crystal & space group & method & result \\
\hline
Sr$_{2}$CoO$_{4}$ & I4/mmm & r2SCAN+U & real part of the dielectric function at 633 nm 7.2; imaginary permittivity ε″ at 633 nm 5.0 \\
ordered In$_{0.5}$Ga$_{0.5}$MoO$_{4}$ & P-3m1 & r2SCAN+U & electron eff. mass (ab plane) 2.4 mₑ; effective mass of electrons along the crystallographic c axis 5.3 mₑ \\
TlHgRuCl$_{6}$ & C2 & r2SCAN+rVV10 & shortest Ru–Cl distance 2.35 Å; shortest Hg–Cl distance 2.64 Å; shortest Tl–Cl distance 3.00 Å \\
YCo$_{2}$Zn$_{3}$ & Imma & r2SCAN & avg. Bader vol. (Y) 15.5 Å³; avg. Bader vol. (Co) 15.0 Å³; avg. Bader vol. (Zn) 15.6 Å³ \\
Ni$_{2}$Ge$_{3}$ & Pnma & r2SCAN & 11 component of the elastic stiffness tensor in Voigt notation 224 GPa; 12 component of the elastic stiffness tensor in Voigt notation 99.1 GPa; 13 component of the elastic stiffness tensor in Voigt notation 88.1 GPa; 22 component of the elastic stiffness tensor in Voigt notation 132 GPa; 23 component of the elastic stiffness tensor in Voigt notation 91.5 GPa; 33 component of the elastic stiffness tensor in Voigt notation 229 GPa \\
Co3Sn2Se2 & R-3m & r2SCAN & 4p-projected electron count per Se site in the occupied bands 4.4; centre of gravity of the occupied Se 4p states with respect to the Fermi energy -4.63 eV \\
MgCu$_{5}$Ge$_{2}$ & P4/mmm & r2SCAN & mean interband ε″ (800–2500 nm) 31 \\
In2Sn3F8 & C2/c & r2SCAN+rVV10 & heat of formation -2.20 eV/atom \\